Computed values

Formula	Space group	Case	Functional	Remark	Result
NiAl	Pm-3m	Ti-Ti pair (Ti on Al's site), CsCl type structure, 108-site supercell, 4.04 Å apart, on lattice sites 4.05 Å apart, sharing 2 host neighbours	PBEsol on rescaled r²SCAN geometries	not checked against measurements; may not be converged with the k-mesh	binding energy (positive for attraction) 0.040 eV
one Sr atom on free-standing pristine monolayer 1T-TiS2	-	-	HSE06+rVV10 on r²SCAN+rVV10 geometries	the same calculation in r2SCAN+rVV10 missed its lab check	E_bind at the most favourable binding site, free-atom reference, positive when bound 4.42 eV; relative energy of the permeation transition state (reference: isolated atom) 0.50 eV
one Li atom on free-standing graphene with a six-atom hole (one ring) whose 6 rim atoms are replaced by N	-	-	HSE06+rVV10 on r²SCAN+rVV10 geometries	the same calculation in r2SCAN+rVV10 missed its lab check	E_bind at the most favourable binding site, free-atom reference, positive when bound 4.52 eV; relative energy of the deepest site (zero: adatom on pristine sheet) -3.20 eV
one Ni atom on free-standing monolayer h-BN with a six-atom hole (one ring)	-	-	rev-vdW-DF2 on r²SCAN+rVV10 geometries	the same calculation in r2SCAN+rVV10 missed its lab check	E_bind at the most favourable binding site, free-atom reference, positive when bound 5.33 eV; relative energy of the deepest site (zero: adatom on pristine sheet) -4.22 eV
single Ti atom on freestanding GaSe monolayer with one Se vacancy in the top Se layer	-	-	rev-vdW-DF2 on r²SCAN+rVV10 geometries	the same calculation in r2SCAN+rVV10 missed its lab check; a lower state that displaces an atom of the sheet isn't counted	E_bind at the most favourable binding site, free-atom reference, positive when bound 5.03 eV; relative energy of the deepest site (zero: adatom on pristine sheet) -3.54 eV
one Na adatom on free-standing monolayer h-BN with a four-atom hole (one N and its three neighbours) whose 6 rim atoms are replaced by O	-	-	r²SCAN+rVV10	this method missed its lab check	E_bind at the most favourable binding site, free-atom reference, positive when bound 0.88 eV; lowest-energy-site energy with respect to bulk sodium 0.25 eV; relative energy of the deepest site (zero: adatom on pristine sheet) -0.74 eV
cubic Al (aluminum)	#225	pair of substitutional tungsten (replacing aluminum) and interstitial oxygen atoms, 108-site supercell, 3.44 Å apart, sharing 2 host neighbours, O beside 4 Al	PBEsol on rescaled r²SCAN geometries	not checked against measurements; takes r2SCAN's k-mesh correction, which is too large for this functional; may not be converged with the k-mesh	binding energy (positive for attraction) 0.038 eV
one Ga atom on free-standing monolayer h-BN with a single N vacancy	-	-	rev-vdW-DF2 on r²SCAN+rVV10 geometries	the same calculation in r2SCAN+rVV10 missed its lab check	E_bind at the most favourable binding site, free-atom reference, positive when bound 1.97 eV; relative energy of the permeation transition state (reference: isolated atom) 1.53 eV; relative energy of the deepest site (zero: adatom on pristine sheet) -1.66 eV; energy of the penetration transition state referenced to the adatom on the pristine sheet 1.84 eV
single Cu atom on unsupported 1H-phase MoSe2 monolayer with one substitutional O at an upper-face Se site	-	-	rev-vdW-DF2 on r²SCAN+rVV10 geometries	the same calculation in r2SCAN+rVV10 missed its lab check	E_bind at the most favourable binding site, free-atom reference, positive when bound 1.20 eV; relative energy of the deepest site (zero: adatom on pristine sheet) 0.02 eV
cubic Ir (iridium)	#225	pair formed by an off-center O_Ir substitutional defect and an interstitial N atom, 108-site supercell, 2.36 Å apart, sharing no host neighbours, N beside 3 Ir, O beside 3 Ir	PBEsol on rescaled r²SCAN geometries	not checked against measurements; may include binding to the vacancy beside O; the interaction reaches far, so further shells and periodic images may matter	binding energy (positive for attraction) 0.976 eV
one Na atom on free-standing monolayer 1T-TiS2 with two S vacancies, one in each face and as close as they can be	-	-	rev-vdW-DF2 on r²SCAN+rVV10 geometries	the same calculation in r2SCAN+rVV10 missed its lab check; includes a lasting relaxation of the sheet; the empty opening is metastable	E_bind at the most favourable binding site, free-atom reference, positive when bound 2.73 eV; relative energy of the permeation transition state (reference: isolated atom) -0.78 eV; relative energy of the deepest site (zero: adatom on pristine sheet) 0.10 eV; energy of the penetration transition state referenced to the adatom on the pristine sheet 2.04 eV
single Re atom on free-standing ML 1H-MoS2 with an in-plane S divacancy, both vacancies in the top face at adjacent sites	-	-	rev-vdW-DF2 on r²SCAN+rVV10 geometries	the same calculation in r2SCAN+rVV10 missed its lab check; a second code binds it more weakly; a lower state that displaces an atom of the sheet isn't counted	E_bind at the most favourable binding site, free-atom reference, positive when bound 5.21 eV
one W adatom on free-standing monolayer 1H-MoS2 with three vacant S columns around one ring	-	-	r²SCAN+rVV10	this method missed its lab check; a lower state that displaces an atom of the sheet isn't counted	E_bind at the most favourable binding site, free-atom reference, positive when bound 7.13 eV; lowest-energy-site energy with respect to bulk tungsten 1.22 eV; relative energy of the deepest site (zero: adatom on pristine sheet) -5.21 eV
one K atom on a free-standing pristine MoTe2 monolayer with the trigonal prismatic 1H structure	-	-	HSE06+rVV10 on r²SCAN+rVV10 geometries	the same calculation in r2SCAN+rVV10 missed its lab check	E_bind at the most favourable binding site, free-atom reference, positive when bound 1.56 eV; relative energy of the permeation transition state (reference: isolated atom) 3.58 eV
one Ru atom on free-standing monolayer 1T-PtSe2 with one Se vacancy in the upper face	-	-	RPBE on r²SCAN+rVV10 geometries	the same calculation in r2SCAN+rVV10 missed its lab check	E_bind at the most favourable binding site, free-atom reference, positive when bound 3.98 eV; relative energy of the deepest site (zero: adatom on pristine sheet) -1.39 eV
single Rh atom on unsupported pristine monolayer hexagonal BN at 2% equibiaxial tensile strain	-	-	rev-vdW-DF2 on r²SCAN+rVV10 geometries	the same calculation in r2SCAN+rVV10 missed its lab check	E_bind at the most favourable binding site, free-atom reference, positive when bound 1.47 eV; relative energy of the permeation transition state (reference: isolated atom) 4.06 eV